Crystal & Symmetry & Functional & Theoretical excess of the least direct gap over the band gap by DD-RSH-CAM [eV] \\
\hline
orthorhombic Sb$_{2}$Se$_{5}$ & Ama2 & DD-RSH-CAM with spin-orbit coupling & 0.00 \\
monoclinic Tl$_{2}$AgAl$_{3}$Si$_{3}$O$_{12}$ & Cc & DD-RSH-CAM with spin-orbit coupling & 0.00 \\
CsGaTe2 & C2/m & DD-RSH-CAM with spin-orbit coupling & 0.49 \\
BaGeSi & P21/m & DD-RSH-CAM with spin-orbit coupling & 0.12 \\
monoclinic NaBi$_{3}$S$_{5}$ & C2/c & DD-RSH-CAM with spin-orbit coupling & 0.12 \\
rhombohedral Mg$_{4}$Si$_{3}$As$_{6}$Te & R3 & DD-RSH-CAM with spin-orbit coupling & 0.07 \\
tetragonal NaZnAsS$_{4}$ & I$\bar{4}$ & DD-RSH-CAM with spin-orbit coupling & 0.25 \\
chalcopyrite ZnSiAs2 & I-42d & DD-RSH-CAM with spin-orbit coupling & 0.00 \\